Simulation summary

Compound & Space group & Case & Functional & Remark & Result \\
\hline
CaSc2Se4 & R-3m & - & r2SCAN+rVV10 & - & magnetic moment 0.00 μB/atom \\
B2 NiMn & - & - & DFT (r2SCAN) & - & modulus of the electron spin polarization P(E_F) 40 % \\
La2Se2S & Pnma, orthorhombic & - & hybrid DFT (HSE06) & - & theoretical band gap 1.10 eV \\
Zr4HgN3 & R-3m, rhombohedral & - & DFT (r2SCAN) & - & B_0 188 GPa \\
Sm2Mg2NiCuBi4 & P3m1 & (11-20) surface & DFT (r2SCAN) & - & r2SCAN energy change on adsorption of H2 without dissociation -0.45 eV \\
In4GeTe4 & I-43m & - & hybrid DFT (HSE06) & - & theoretical minimum direct energy gap 1.54 eV \\
KNaTiO2(O2) & Cc & - & hybrid DFT (HSE06) & - & theoretical minimum direct energy gap 4.89 eV; mass density 3.05 g/cm³; energy relative to the most stable decomposition products 77 meV/atom \\
LiZnBeAlS4 & I-4 & - & DFT (r2SCAN) & - & m*_DOS,e 0.43 mₑ; hole density-of-states effective mass 1.62 mₑ; smallest vertical gap to the next band up among states near the conduction band edge 0.33 eV; minimum directional electron effective mass 0.35 mₑ; electron effective mass in the heaviest direction 0.66 mₑ; absolute CBM offset between spin channels 0.00 eV \\
VTi2FeO6 & P1, triclinic & - & r2SCAN+U & - & maximum magnetic moment on an individual atom 3.38 μ_B; saturation magnetic polarisation J_s 0.00 T; lowest energy among non-FM spin configurations, referenced to FM -60 meV per magnetic atom \\
NbRbO2 & P63/mmc, hexagonal & - & hybrid DFT (HSE06) & - & theoretical band gap 1.46 eV \\
Ti23RhO48 & Cm, monoclinic & - & r2SCAN+U & - & modulus of elasticity in shear 66 GPa; E 179 GPa \\
HfLa2Te4Se & Pnma, orthorhombic & - & r2SCAN+rVV10 & - & theoretical band gap 0.94 eV \\
GaTi2C MAX phase & P63/mmc, hexagonal & H_i & DFT (r2SCAN) & - & ΔM_tot of the cell on adding one H atom 0.00 μ_B \\
Hf15Zn16PbO48 (10-14) surface & R3, rhombohedral & - & DFT (r2SCAN) & may be polar & surface energy σ 1.56 J/m^2 \\
CoAl & P213 & (210) surface & DFT (r2SCAN) & - & surface energy σ 2.14 J/m^2 \\
PbCr2Sn3O24P4 & P1, triclinic & - & r2SCAN+rVV10 & - & volume per atom 14.2 A^3/atom \\